DFT results

Mg/Ta(110), single adatom at a close-packed step / transition-state theory on PBEsol (remark: the same calculation in r2SCAN+rVV10 missed its lab check on barriers; only a scale, as the barrier is under 3 kT) / terrace diffusion hop rate per path at 250 °C 1.1e+11 s⁻¹ / terrace diffusion hop rate per path at 400 °C 2e+11 s⁻¹
single cobalt adatom at an A-type step, with its square microfacet, on Os(0001) / transition-state theory on r²SCAN+rVV10 (remark: this method missed its lab check on barriers) / terrace diffusion hop rate per path at 25 °C 2.8e+08 s⁻¹ / terrace diffusion hop rate per path at 100 °C 1.8e+09 s⁻¹ / terrace diffusion hop rate per path at 250 °C 1.5e+10 s⁻¹ / terrace diffusion hop rate per path at 400 °C 5e+10 s⁻¹